First-principles data

PBEsol+D3 predicts that a neutral Al-on-Te antisite in Al2SnTe (I-42d) (32-atom cell) (remark: doubtful: the moment doesn't fit the electron count, so bands are partly filled on this k-mesh) has a net spin magnetisation per cell of 0.671 μ_B and a largest atomic spin magnetic moment of 0.039 μ_B.
BLYP gives Pd substituting for Cu in SrCuTaS4 (P21/m) (1 in 4) a net spin magnetisation per cell of 1 μ_B and a largest atomic spin magnetic moment of 0.421 μ_B.
r2SCAN meta-GGA gives a neutral Ni antisite on the Sb site (Ni_Sb) in Ba₃NiSb₂O₉ (#164) (periodic cell with 30 atoms) a net spin magnetisation per cell of 4.957 μ_B and a largest atomic spin magnetic moment of 1.797 μ_B.
DFT-LDA predicts that a neutral missing Bi atom (v_Bi) in TiBiSe₂ (#187) (periodic cell with 36 atoms) (remark: doubtful) has a net spin magnetisation per cell of 2.938 μ_B.
GGA-PBEsol gives Cd-site vanadium (site 3 of 4) in Cd₄Hg₃Te₇ (#5) (on 1 of 8 sublattice sites) (remark: doubtful: the moment doesn't fit the electron count, so bands are partly filled on this k-mesh) a net spin magnetisation per cell of 2.833 μ_B and a largest atomic spin magnetic moment of 2.428 μ_B.
HISS gives O-site S (S_O) (next to 2 Fe) in Ba₃ZrFe₂O₉ (#164) (3.7% S doping) a net spin magnetisation per cell of 24 μ_B.
rVV10 predicts that Bi substituting for Te (site 6 of 7) in W2Mo2STe7 (P1) (1 in 14) (remark: doubtful: it relaxed to a cell whose proportions differ from the given one's by over 8%) has a net spin magnetisation per cell of 0.521 μ_B and a largest atomic spin magnetic moment of 0.093 μ_B.
GGA-PBEsol gives a neutral Hg vacancy in Mg3HgS4 (Cmmm) (32-atom cell) (remark: doubtful: the moment doesn't fit the electron count, so bands are partly filled on this k-mesh) a net spin magnetisation per cell of 0.631 μ_B and a largest atomic spin magnetic moment of 0.063 μ_B.
DFT-LDA gives neutral interstitial Ti (Tiᵢ) in TiSn₃S₈ (#166) (periodic cell with 24 atoms) (remark: doubtful) a net spin magnetisation per cell of 0.000 μ_B and a largest atomic spin magnetic moment of 0.000 μ_B.
PBEsol+SOC gives vanadium-site Pt (Pt_V) in zircon-type GdVO₄ (on 1 of 6 sublattice sites) (remark: doubtful) a net spin magnetisation per cell of 42.76 μ_B, a largest atomic spin magnetic moment of 6.746 μ_B and a maximum absolute local orbital moment of 0.564 μ_B.
r²SCAN+rVV10 gives I-site S (S_I) in a sheet of Ca₂MnI₆ (on 1 of 24 sublattice sites) a net spin magnetisation per cell of 19 μ_B and a largest atomic spin magnetic moment of 4.661 μ_B.
DFT-LDA gives Se-site Ag (Ag_Se) (site 1 of 2) in epsilon-InSe (on 1 of 16 sublattice sites) (remark: doubtful) a net spin magnetisation per cell of 0.001 μ_B and a largest atomic spin magnetic moment of 0.000 μ_B.
GGA-PBEsol gives Ga substituting for Hg in NiHgF6 (R-3) (1 in 4) a net spin magnetisation per cell of 1 μ_B and a largest atomic spin magnetic moment of 0.267 μ_B.
TASK predicts that Ge-site Al (Al_Ge) in NaGeSbO₅ (#15) (on 1 of 6 sublattice sites) has a net spin magnetisation per cell of 1.003 μ_B and a largest atomic spin magnetic moment of 0.139 μ_B.
r2SCAN meta-GGA gives Hf-site Y (Y_Hf) (6-fold site) in Ca₄Hf₄O₁₁ (#6) (on 1 of 8 sublattice sites) a net spin magnetisation per cell of 1 μ_B and a largest atomic spin magnetic moment of 0.032 μ_B.
HLE16 predicts that a neutral missing Li atom (v_Li) in Li₂CrF₆ (#136) (periodic cell with 36 atoms) has a net spin magnetisation per cell of 7 μ_B and a largest atomic spin magnetic moment of 2.427 μ_B.
r2SCAN meta-GGA gives Se substituting for Br (next to 2 Ca) in Rb2CaBr4 (C2/m) (1 in 20) a net spin magnetisation per cell of 1 μ_B.
rMGGAC gives Al-site Hg (Hg_Al) in AlB₄N₅ (#82) (on 1 of 4 sublattice sites) a net spin magnetisation per cell of 1 μ_B and a largest atomic spin magnetic moment of 0.154 μ_B.
HSE06 hybrid DFT gives Ge substituting for O (6-fold site) in hexagonal La2O3 (P-3m1) (1 in 18) a net spin magnetisation per cell of 2 μ_B and a largest atomic spin magnetic moment of 0.676 μ_B.
DFT-LDA gives a neutral missing O atom (v_O) (5-fold site) in Dion–Jacobson phase CsSr₂Nb₃O₁₀ (periodic cell with 32 atoms) (remark: doubtful) a net spin magnetisation per cell of 0.346 μ_B and a largest atomic spin magnetic moment of 0.059 μ_B.
GGA-PBEsol predicts that Ge-site Ru (Ru_Ge) in ilmenite-type MgGeO₃ (on 1 of 8 sublattice sites) has a net spin magnetisation per cell of 1.999 μ_B and a largest atomic spin magnetic moment of 1.445 μ_B.
HSE06 hybrid DFT gives a neutral Pb vacancy (site 3 of 3) in Pb4SeTe3 (Pmmm) (32-atom cell) (remark: doubtful) a net spin magnetisation per cell of 2 μ_B.
GGA-PBEsol gives a neutral missing Cs atom (v_Cs) (9-fold site) in ordered CsSrAs₀.₅Sb₀.₅ (#99) (periodic cell with 24 atoms) (remark: doubtful: the moment doesn't fit the electron count, so bands are partly filled on this k-mesh) a net spin magnetisation per cell of 0.687 μ_B and a largest atomic spin magnetic moment of 0.062 μ_B.
r2SCAN meta-GGA gives a neutral Hf-on-Co antisite in HfCoP (Pnma) (24-atom cell) (remark: doubtful: the moment doesn't fit the electron count, so bands are partly filled on this k-mesh) a net spin magnetisation per cell of 1.425 μ_B and a largest atomic spin magnetic moment of 0.718 μ_B.
r²SCAN+rVV10 predicts that a neutral missing Nb atom (v_Nb) in Sr₂FeNbO₆ (#14) (periodic cell with 40 atoms) (remark: not the ground state) has a net spin magnetisation per cell of 15 μ_B and a largest atomic spin magnetic moment of 3.708 μ_B.
TASK predicts that a neutral missing Sr atom (v_Sr) in RaSrBr₄ (#166) (periodic cell with 24 atoms) has a net spin magnetisation per cell of 2 μ_B and a largest atomic spin magnetic moment of 0.164 μ_B.
r2SCAN meta-GGA gives Mn substituting for Li in Rb2LiAs (Cmcm) (1 in 8) a net spin magnetisation per cell of 4 μ_B and a largest atomic spin magnetic moment of 3.924 μ_B.
MS-PBEl gives Se-site S (S_Se) (5-fold site) in La₄MnOSe₆ (#186) (on 1 of 12 sublattice sites) a net spin magnetisation per cell of 10 μ_B and a largest atomic spin magnetic moment of 4.349 μ_B.
RS-DDH gives P-site S (S_P) in Rb₂K₂HgP₂ (#166) (on 1 of 8 sublattice sites) (remark: doubtful) a net spin magnetisation per cell of 1 μ_B.
GGA-PBEsol predicts that a neutral Mg vacancy (site 1 of 2) in Mg2Cd4SeTe5 (Pmm2) (24-atom cell) (remark: doubtful) has a net spin magnetisation per cell of 0.416 μ_B and a largest atomic spin magnetic moment of 0.056 μ_B.
GGA-PBEsol predicts that a neutral I interstitial in KICl2 (R-3m) (28-atom cell) has a net spin magnetisation per cell of 1 μ_B and a largest atomic spin magnetic moment of 0.442 μ_B.
HSE06 hybrid DFT gives Cu-site Mn (Mn_Cu) in orthorhombic Cu₂GeSe₃ (on 1 of 10 sublattice sites) a net spin magnetisation per cell of 4.623 μ_B and a largest atomic spin magnetic moment of 4.440 μ_B.